Relaxed structures from a DFT study of interstitial Cl at the ⟨100⟩ edge dislocation in Ta (Im-3m)

They can include metastable forms and reference structures, such as a clean host or a free molecule. Learned potentials proposed many of the starting structures, and made any amorphous part.

The defect in the dipole's cell (ClTa408), relaxed in PBEsol with the first 202 atoms held:
409
Lattice="28.0768 0 0 0.112 27.8346 2.3206 0 0 9.2825" pbc="T T T"
Ta 1.74 1.215 2.318
Ta 12.309 1.242 2.318
Ta 5.327 1.472 2.318
Ta 8.729 1.502 2.318
Ta 14.313 3.249 2.318
Ta 27.883 3.274 2.318
Ta 3.347 3.497 2.319
Ta 10.697 3.538 2.317
Ta 7.019 3.828 2.317
Ta 16.106 5.436 2.319
Ta 19.435 5.353 2.319
Ta 22.764 5.365 2.319
Ta 26.097 5.458 2.318
Ta 1.37 5.593 2.318
Ta 12.763 5.572 2.317
Ta 4.778 5.749 2.321
Ta 9.258 5.774 2.313
Ta 17.836 7.697 2.318
Ta 21.106 7.659 2.319
Ta 24.381 7.711 2.319
Ta 14.589 7.81 2.318
Ta 27.636 7.831 2.318
Ta 2.739 8.019 2.319
Ta 11.427 8.005 2.315
Ta 5.71 8.284 2.317
Ta 8.484 8.375 2.315
Ta 19.503 10.005 2.319
Ta 22.727 10.01 2.32
Ta 16.317 10.117 2.317
Ta 25.921 10.127 2.32
Ta 0.963 10.323 2.319
Ta 13.211 10.316 2.317
Ta 4.005 10.595 2.318
Ta 10.188 10.617 2.316
Ta 7.082 10.804 2.316
Ta 2.404 12.882 2.318
Ta 11.787 12.89 2.317
Ta 5.515 13.109 2.318
Ta 8.672 13.114 2.316
Ta 3.933 15.4 2.317
Ta 10.266 15.406 2.318
Ta 7.101 15.495 2.317
Ta 5.497 17.825 2.317
Ta 8.721 17.83 2.318
Ta 7.118 20.176 2.318
Ta 5.461 22.47 2.318
Ta 8.789 22.482 2.318
Ta 7.131 24.783 2.318
Ta 5.442 27.041 2.318
Ta 8.841 27.06 2.318
Ta 3.553 1.359 4.638
Ta 10.469 1.425 4.638
Ta 7.043 1.525 4.638
Ta 1.551 3.376 4.639
Ta 12.562 3.352 4.638
Ta 5.207 3.688 4.639
Ta 8.789 3.801 4.638
Ta 21.1 5.344 4.639
Ta 17.769 5.387 4.64
Ta 24.431 5.407 4.639
Ta 14.436 5.5 4.639
Ta 27.765 5.52 4.638
Ta 11.097 5.629 4.637
Ta 3.053 5.663 4.64
Ta 6.778 5.936 4.645
Ta 16.206 7.748 4.639
Ta 19.47 7.666 4.639
Ta 22.744 7.674 4.64
Ta 26.014 7.767 4.639
Ta 1.161 7.909 4.639
Ta 12.992 7.902 4.637
Ta 4.266 8.111 4.638
Ta 9.918 8.076 4.635
Ta 7.119 8.6 4.637
Ta 17.903 10.046 4.639
Ta 21.115 9.994 4.641
Ta 24.33 10.056 4.641
Ta 14.75 10.207 4.638
Ta 27.495 10.216 4.64
Ta 2.487 10.444 4.639
Ta 11.692 10.442 4.636
Ta 5.509 10.768 4.638
Ta 8.679 10.779 4.637
Ta 0.867 12.76 4.639
Ta 13.315 12.758 4.638
Ta 3.943 13.016 4.638
Ta 10.246 13.026 4.637
Ta 7.096 13.143 4.637
Ta 5.514 15.464 4.637
Ta 8.687 15.472 4.638
Ta 3.894 17.779 4.637
Ta 7.109 17.841 4.638
Ta 10.322 17.789 4.639
Ta 5.48 20.161 4.638
Ta 8.754 20.169 4.639
Ta 7.124 22.491 4.639
Ta 5.441 24.76 4.639
Ta 8.823 24.775 4.639
Ta 3.726 26.98 4.638
Ta 10.546 27.007 4.639
Ta 7.143 27.07 4.639
Ta 1.74 1.215 6.959
Ta 12.309 1.242 6.959
Ta 5.327 1.472 6.959
Ta 8.729 1.501 6.959
Ta 14.313 3.249 6.96
Ta 27.883 3.274 6.959
Ta 3.347 3.497 6.96
Ta 10.697 3.538 6.958
Ta 7.019 3.828 6.959
Ta 16.106 5.436 6.96
Ta 19.435 5.353 6.96
Ta 22.764 5.365 6.96
Ta 26.097 5.458 6.959
Ta 1.37 5.593 6.959
Ta 12.763 5.572 6.958
Ta 4.778 5.749 6.962
Ta 9.258 5.774 6.954
Ta 17.836 7.697 6.96
Ta 21.106 7.659 6.961
Ta 24.381 7.711 6.96
Ta 14.589 7.81 6.959
Ta 27.636 7.831 6.959
Ta 2.739 8.019 6.96
Ta 11.427 8.005 6.956
Ta 5.71 8.284 6.958
Ta 8.484 8.375 6.956
Ta 19.503 10.005 6.96
Ta 22.727 10.01 6.962
Ta 16.317 10.117 6.959
Ta 25.921 10.127 6.961
Ta 0.963 10.323 6.96
Ta 13.211 10.316 6.958
Ta 4.005 10.595 6.959
Ta 10.188 10.617 6.957
Ta 7.082 10.804 6.958
Ta 2.404 12.882 6.959
Ta 11.787 12.89 6.958
Ta 5.515 13.109 6.959
Ta 8.672 13.114 6.957
Ta 3.933 15.4 6.958
Ta 10.266 15.406 6.959
Ta 7.101 15.495 6.958
Ta 5.497 17.825 6.958
Ta 8.721 17.83 6.959
Ta 7.118 20.176 6.959
Ta 5.461 22.47 6.96
Ta 8.789 22.482 6.959
Ta 7.131 24.783 6.959
Ta 5.442 27.041 6.959
Ta 8.841 27.06 6.96
Ta 3.553 1.359 9.279
Ta 10.469 1.425 9.279
Ta 7.043 1.525 9.279
Ta 1.551 3.376 9.28
Ta 12.562 3.352 9.279
Ta 5.206 3.688 9.28
Ta 8.789 3.801 9.279
Ta 21.1 5.343 9.28
Ta 17.769 5.387 9.281
Ta 24.431 5.407 9.279
Ta 14.436 5.5 9.28
Ta 27.765 5.52 9.279
Ta 11.097 5.629 9.277
Ta 3.053 5.663 9.281
Ta 6.778 5.936 9.285
Ta 16.206 7.748 9.28
Ta 19.47 7.666 9.28
Ta 22.744 7.674 9.281
Ta 26.014 7.767 9.28
Ta 1.161 7.909 9.28
Ta 12.992 7.902 9.277
Ta 4.266 8.111 9.279
Ta 9.918 8.076 9.276
Ta 7.119 8.6 9.277
Ta 17.903 10.046 9.279
Ta 21.115 9.994 9.281
Ta 24.33 10.056 9.282
Ta 14.75 10.207 9.279
Ta 27.495 10.216 9.28
Ta 2.487 10.444 9.28
Ta 11.692 10.442 9.277
Ta 5.509 10.768 9.279
Ta 8.679 10.779 9.277
Ta 0.867 12.76 9.28
Ta 13.315 12.758 9.279
Ta 3.943 13.016 9.279
Ta 10.246 13.026 9.278
Ta 7.096 13.143 9.278
Ta 5.514 15.464 9.278
Ta 8.687 15.472 9.279
Ta 3.894 17.779 9.278
Ta 7.109 17.841 9.278
Ta 10.322 17.789 9.28
Ta 5.48 20.161 9.279
Ta 8.754 20.169 9.28
Ta 7.125 22.491 9.279
Ta 5.441 24.76 9.28
Ta 8.823 24.775 9.28
Ta 3.726 26.98 9.279
Ta 10.546 27.007 9.279
Ta 7.143 27.07 9.279
Ta 19.395 0.78 2.327
Ta 22.777 0.788 2.328
Ta 15.943 0.934 2.325
Ta 26.229 0.951 2.325
Ta 17.721 3.107 2.32
Ta 21.094 3.051 2.324
Ta 24.467 3.123 2.321
Ta 21.123 12.335 2.314
Ta 17.956 12.423 2.314
Ta 24.293 12.427 2.315
Ta 14.851 12.634 2.316
Ta 27.406 12.635 2.317
Ta 19.549 14.707 2.307
Ta 22.713 14.707 2.306
Ta 16.438 14.936 2.311
Ta 25.83 14.936 2.311
Ta 0.824 15.189 2.315
Ta 13.375 15.194 2.315
Ta 21.139 16.983 2.296
Ta 18.022 17.186 2.295
Ta 24.257 17.183 2.293
Ta 15.008 17.514 2.312
Ta 27.277 17.508 2.31
Ta 2.31 17.702 2.316
Ta 11.904 17.712 2.317
Ta 19.712 19.394 2.273
Ta 22.578 19.394 2.266
Ta 16.756 19.809 2.305
Ta 25.542 19.802 2.303
Ta 0.615 20.002 2.315
Ta 13.614 20.014 2.316
Ta 3.85 20.121 2.318
Ta 10.383 20.134 2.318
Ta 18.748 22.043 2.271
Ta 23.571 22.037 2.274
Ta 26.883 22.24 2.321
Ta 15.436 22.256 2.323
Ta 2.146 22.381 2.32
Ta 12.103 22.396 2.319
Ta 17.427 24.344 2.341
Ta 24.916 24.337 2.34
Ta 0.36 24.566 2.324
Ta 13.892 24.588 2.324
Ta 3.762 24.718 2.319
Ta 10.504 24.735 2.319
Ta 19.491 26.324 2.344
Ta 22.886 26.33 2.344
Ta 15.87 26.627 2.325
Ta 26.494 26.626 2.326
Ta 1.988 26.889 2.32
Ta 12.266 26.925 2.319
Ta 21.179 23.983 2.36
Cl 21.156 21.468 2.854
Ta 14.147 1.074 4.642
Ta 28.015 1.081 4.642
Ta 19.405 3.069 4.645
Ta 22.783 3.078 4.644
Ta 16.025 3.169 4.642
Ta 26.163 3.187 4.642
Ta 19.536 12.362 4.635
Ta 22.71 12.364 4.636
Ta 16.395 12.518 4.635
Ta 25.86 12.52 4.636
Ta 21.13 14.69 4.631
Ta 17.985 14.809 4.633
Ta 24.28 14.807 4.632
Ta 14.908 15.069 4.636
Ta 27.362 15.068 4.637
Ta 2.371 15.306 4.638
Ta 11.828 15.312 4.638
Ta 19.555 17.071 4.617
Ta 22.724 17.068 4.617
Ta 16.533 17.378 4.631
Ta 25.748 17.375 4.629
Ta 0.743 17.61 4.637
Ta 13.469 17.618 4.637
Ta 21.147 19.256 4.616
Ta 18.277 19.731 4.612
Ta 24.018 19.727 4.609
Ta 15.214 19.923 4.637
Ta 27.09 19.913 4.635
Ta 2.223 20.065 4.639
Ta 12.008 20.079 4.64
Ta 17.089 22.196 4.646
Ta 25.235 22.18 4.644
Ta 0.48 22.316 4.64
Ta 13.767 22.332 4.64
Ta 3.798 22.429 4.64
Ta 10.451 22.446 4.639
Ta 15.629 24.492 4.647
Ta 26.703 24.473 4.646
Ta 2.069 24.651 4.641
Ta 12.192 24.672 4.641
Ta 17.709 26.454 4.646
Ta 24.669 26.462 4.646
Ta 0.215 26.767 4.643
Ta 14.046 26.789 4.643
Ta 17.685 0.848 4.651
Ta 21.086 0.768 4.658
Ta 24.488 0.86 4.651
Ta 19.32 24.13 4.666
Ta 23.036 24.132 4.663
Ta 21.188 26.299 4.682
Ta 21.171 21.934 5.354
Ta 19.555 14.726 6.947
Ta 22.707 14.725 6.946
Ta 21.138 17.046 6.925
Ta 18.048 17.226 6.941
Ta 24.231 17.222 6.941
Ta 19.746 19.549 6.925
Ta 22.553 19.546 6.925
Ta 25.522 19.799 6.95
Ta 19.394 0.774 6.979
Ta 22.779 0.782 6.98
Ta 15.945 0.93 6.966
Ta 26.229 0.949 6.966
Ta 17.721 3.105 6.965
Ta 21.094 3.051 6.965
Ta 24.467 3.122 6.965
Ta 21.123 12.342 6.954
Ta 17.958 12.429 6.954
Ta 24.291 12.433 6.956
Ta 14.851 12.634 6.957
Ta 27.406 12.635 6.958
Ta 16.442 14.941 6.95
Ta 25.825 14.941 6.951
Ta 0.826 15.186 6.957
Ta 13.371 15.192 6.957
Ta 15.012 17.503 6.953
Ta 27.273 17.497 6.951
Ta 2.31 17.702 6.957
Ta 11.904 17.711 6.958
Ta 16.777 19.807 6.951
Ta 0.611 19.994 6.956
Ta 13.619 20.006 6.958
Ta 3.851 20.122 6.958
Ta 10.382 20.134 6.958
Ta 18.798 22.117 6.989
Ta 23.538 22.106 6.979
Ta 26.891 22.236 6.962
Ta 15.428 22.251 6.962
Ta 2.141 22.379 6.96
Ta 12.107 22.394 6.958
Ta 21.184 24.103 7.019
Ta 17.424 24.37 6.979
Ta 24.918 24.366 6.977
Ta 0.358 24.567 6.964
Ta 13.896 24.589 6.963
Ta 3.762 24.717 6.96
Ta 10.504 24.735 6.96
Ta 19.444 26.371 6.989
Ta 22.934 26.378 6.989
Ta 15.88 26.63 6.97
Ta 26.485 26.629 6.97
Ta 1.988 26.885 6.96
Ta 12.266 26.922 6.96
Ta 21.187 21.896 8.72
Ta 21.14 19.229 9.236
Ta 17.684 0.837 9.289
Ta 21.086 0.756 9.295
Ta 24.49 0.848 9.289
Ta 14.149 1.074 9.284
Ta 28.012 1.082 9.284
Ta 19.407 3.061 9.285
Ta 22.781 3.069 9.285
Ta 16.025 3.169 9.281
Ta 26.162 3.187 9.282
Ta 19.536 12.361 9.273
Ta 22.711 12.362 9.275
Ta 16.395 12.518 9.275
Ta 25.859 12.522 9.277
Ta 21.13 14.683 9.262
Ta 17.983 14.806 9.264
Ta 24.281 14.807 9.264
Ta 14.91 15.07 9.271
Ta 27.362 15.069 9.272
Ta 2.372 15.305 9.279
Ta 11.827 15.312 9.279
Ta 19.553 17.059 9.259
Ta 22.722 17.058 9.258
Ta 16.532 17.381 9.261
Ta 25.75 17.378 9.26
Ta 0.744 17.61 9.275
Ta 13.468 17.618 9.275
Ta 18.299 19.745 9.268
Ta 23.996 19.74 9.267
Ta 15.207 19.92 9.275
Ta 27.096 19.91 9.274
Ta 2.227 20.065 9.277
Ta 12.004 20.078 9.276
Ta 17.053 22.193 9.273
Ta 25.263 22.176 9.272
Ta 0.486 22.316 9.283
Ta 13.76 22.331 9.282
Ta 3.799 22.429 9.28
Ta 10.45 22.446 9.278
Ta 19.359 24.079 9.348
Ta 23.001 24.084 9.349
Ta 15.614 24.496 9.292
Ta 26.714 24.476 9.292
Ta 2.071 24.652 9.283
Ta 12.189 24.673 9.282
Ta 21.189 26.296 9.304
Ta 17.717 26.437 9.312
Ta 24.662 26.448 9.312
Ta 0.218 26.767 9.284
Ta 14.043 26.79 9.284

The defect in the perfect supercell (ClTa252), relaxed in PBEsol with the first 48 atoms held:
253
Lattice="22.9729 0 0 11.4865 20.8855 0 0 0 9.2825" pbc="T T T"
Ta 11.487 2.321 0
Ta 9.846 4.641 0
Ta 13.127 4.641 0
Ta 8.205 6.962 0
Ta 11.487 6.962 0
Ta 14.768 6.962 0
Ta 6.564 9.283 0
Ta 16.409 9.283 0
Ta 21.332 11.603 0
Ta 24.614 11.603 0
Ta 22.973 13.924 0
Ta 22.973 18.565 0
Ta 11.487 0 2.321
Ta 11.487 4.641 2.321
Ta 9.846 6.962 2.321
Ta 13.127 6.962 2.321
Ta 18.05 9.283 2.321
Ta 27.896 9.283 2.321
Ta 19.691 11.603 2.321
Ta 22.973 11.603 2.321
Ta 26.255 11.603 2.321
Ta 21.332 13.924 2.321
Ta 24.614 13.924 2.321
Ta 22.973 16.244 2.321
Ta 11.487 2.321 4.641
Ta 9.846 4.641 4.641
Ta 13.127 4.641 4.641
Ta 8.205 6.962 4.641
Ta 11.487 6.962 4.641
Ta 14.768 6.962 4.641
Ta 6.564 9.283 4.641
Ta 16.409 9.283 4.641
Ta 21.332 11.603 4.641
Ta 24.614 11.603 4.641
Ta 22.973 13.924 4.641
Ta 22.973 18.565 4.641
Ta 11.487 0 6.962
Ta 11.487 4.641 6.962
Ta 9.846 6.962 6.962
Ta 13.127 6.962 6.962
Ta 18.05 9.283 6.962
Ta 27.896 9.283 6.962
Ta 19.691 11.603 6.962
Ta 22.973 11.603 6.962
Ta 26.255 11.603 6.962
Ta 21.332 13.924 6.962
Ta 24.614 13.924 6.962
Ta 22.973 16.244 6.962
Ta 6.57 0 0
Ta 9.847 0 0
Ta 13.126 0.001 0
Ta 9.845 9.277 0.004
Ta 13.128 9.276 0.003
Ta 8.198 11.593 0.007
Ta 11.488 11.587 0.007
Ta 14.775 11.592 0.008
Ta 18.056 11.599 0.005
Ta 27.89 11.601 0.004
Ta 9.843 13.903 0.015
Ta 13.13 13.901 0.015
Ta 16.423 13.915 0.009
Ta 19.701 13.92 0.004
Ta 26.247 13.921 0.003
Ta 29.523 13.916 0.007
Ta 11.488 16.203 0.043
Ta 14.796 16.217 0.014
Ta 18.063 16.245 0.007
Ta 21.334 16.245 0.001
Ta 24.611 16.245 0.001
Ta 27.884 16.245 0.005
Ta 31.148 16.218 0.011
Ta 16.409 18.566 0.011
Ta 19.696 18.566 0.003
Ta 26.251 18.567 0.001
Ta 29.535 18.566 0.008
Cl 11.486 19.726 1.16
Ta 1.697 0.043 2.343
Ta 4.925 0 2.313
Ta 14.764 0 2.318
Ta 18.051 0 2.31
Ta 21.277 0.043 2.337
Ta 3.312 2.348 2.31
Ta 6.576 2.32 2.316
Ta 9.849 2.32 2.32
Ta 13.126 2.32 2.32
Ta 16.397 2.32 2.314
Ta 19.663 2.348 2.306
Ta 22.971 2.363 2.278
Ta 4.937 4.65 2.313
Ta 8.213 4.644 2.318
Ta 14.759 4.646 2.317
Ta 18.036 4.65 2.312
Ta 21.33 4.665 2.305
Ta 24.616 4.662 2.305
Ta 6.57 6.965 2.317
Ta 16.403 6.966 2.316
Ta 19.685 6.973 2.313
Ta 22.972 6.978 2.313
Ta 26.262 6.972 2.314
Ta 8.204 9.278 2.323
Ta 11.486 9.271 2.327
Ta 14.769 9.277 2.323
Ta 21.332 9.289 2.318
Ta 24.615 9.288 2.317
Ta 6.555 11.595 2.326
Ta 9.846 11.58 2.328
Ta 13.128 11.58 2.328
Ta 16.419 11.594 2.327
Ta 8.18 13.888 2.34
Ta 14.792 13.888 2.338
Ta 18.061 13.921 2.325
Ta 27.884 13.921 2.325
Ta 16.427 16.237 2.335
Ta 19.697 16.246 2.324
Ta 26.249 16.246 2.322
Ta 29.518 16.239 2.333
Ta 31.161 18.538 2.346
Ta 18.056 18.566 2.322
Ta 21.334 18.564 2.321
Ta 24.613 18.565 2.321
Ta 27.89 18.565 2.321
Ta 19.695 20.883 2.32
Ta 11.488 13.864 2.35
Ta 9.775 16.115 2.362
Ta 13.198 16.116 2.367
Ta 14.786 18.538 2.351
Ta 11.489 18.149 2.719
Ta -0.002 0 4.619
Ta 3.322 0.011 4.632
Ta 6.577 0.002 4.635
Ta 9.847 -0.001 4.64
Ta 13.126 0 4.64
Ta 16.398 0.003 4.632
Ta 19.652 0.01 4.628
Ta 1.659 2.336 4.585
Ta 4.947 2.335 4.632
Ta 8.213 2.323 4.639
Ta 14.76 2.322 4.638
Ta 18.027 2.336 4.626
Ta 21.313 2.335 4.581
Ta 6.577 4.648 4.633
Ta 16.396 4.648 4.631
Ta 3.298 4.657 4.623
Ta 19.675 4.658 4.621
Ta 22.972 4.652 4.619
Ta 4.933 6.971 4.632
Ta 18.04 6.971 4.631
Ta 21.33 6.972 4.628
Ta 24.616 6.971 4.628
Ta 9.844 9.273 4.647
Ta 13.129 9.272 4.648
Ta 19.689 9.287 4.638
Ta 22.974 9.29 4.636
Ta 26.257 9.287 4.637
Ta 18.056 11.6 4.644
Ta 27.891 11.599 4.644
Ta 19.698 13.923 4.644
Ta 26.248 13.921 4.644
Ta 18.067 16.239 4.65
Ta 21.336 16.244 4.641
Ta 24.61 16.245 4.641
Ta 27.877 16.239 4.647
Ta 16.429 18.553 4.649
Ta 19.696 18.565 4.64
Ta 26.249 18.565 4.639
Ta 29.518 18.554 4.646
Ta 8.2 11.593 4.654
Ta 11.486 11.576 4.656
Ta 14.775 11.591 4.655
Ta 9.829 13.88 4.673
Ta 13.146 13.876 4.673
Ta 16.429 13.912 4.66
Ta 29.518 13.914 4.658
Ta 11.488 16.156 4.737
Ta 14.8 16.204 4.687
Ta 31.148 16.207 4.682
Ta 32.757 18.535 4.749
Ta 13.193 18.532 4.753
Ta 21.267 0.033 6.85
Ta 1.703 0.03 6.854
Ta 3.311 2.358 6.92
Ta 19.66 2.361 6.917
Ta 22.972 2.41 6.865
Ta 4.942 4.652 6.945
Ta 18.031 4.653 6.944
Ta 21.313 4.69 6.93
Ta 24.631 4.686 6.93
Ta 19.684 6.974 6.948
Ta 22.974 6.989 6.947
Ta 26.26 6.973 6.949
Ta 4.942 0.011 6.957
Ta 8.211 0 6.964
Ta 14.764 0.001 6.963
Ta 18.031 0.012 6.954
Ta 6.582 2.326 6.956
Ta 9.85 2.32 6.962
Ta 13.124 2.321 6.962
Ta 16.393 2.326 6.953
Ta 8.212 4.644 6.959
Ta 14.762 4.643 6.959
Ta 6.569 6.966 6.959
Ta 16.403 6.966 6.959
Ta 8.203 9.279 6.966
Ta 11.486 9.275 6.967
Ta 14.771 9.279 6.965
Ta 21.33 9.293 6.955
Ta 24.616 9.293 6.956
Ta 6.554 11.594 6.971
Ta 9.844 11.594 6.975
Ta 13.13 11.594 6.975
Ta 16.419 11.594 6.972
Ta 8.189 13.908 6.98
Ta 11.488 13.913 6.984
Ta 14.784 13.907 6.982
Ta 18.064 13.918 6.972
Ta 27.883 13.917 6.97
Ta 9.828 16.229 7.018
Ta 13.146 16.23 7.022
Ta 16.433 16.229 6.977
Ta 19.7 16.244 6.965
Ta 26.247 16.242 6.964
Ta 29.513 16.23 6.971
Ta 11.489 18.565 6.983
Ta 14.808 18.555 6.975
Ta 18.062 18.563 6.971
Ta 21.334 18.565 6.963
Ta 24.613 18.566 6.963
Ta 27.883 18.563 6.968
Ta 31.137 18.554 6.971
Ta 22.97 0.417 8.883
Ta 21.262 2.45 9.236
Ta 1.712 2.45 9.241
Ta 3.299 0.027 9.257
Ta 16.405 0 9.28
Ta 19.674 0.027 9.252
Ta 4.942 2.327 9.27
Ta 8.211 2.319 9.281
Ta 14.763 2.319 9.279
Ta 18.033 2.328 9.268
Ta 6.576 4.644 9.278
Ta 16.398 4.645 9.278
Ta 3.307 4.678 9.264
Ta 19.667 4.678 9.265
Ta 22.972 4.702 9.253
Ta 4.932 6.971 9.277
Ta 18.04 6.972 9.276
Ta 21.332 6.986 9.275
Ta 24.614 6.986 9.275
Ta 19.69 9.288 9.28
Ta 22.973 9.295 9.276
Ta 26.256 9.287 9.28
Ta 13.182 18.524 9.266
Ta 32.763 18.523 9.259
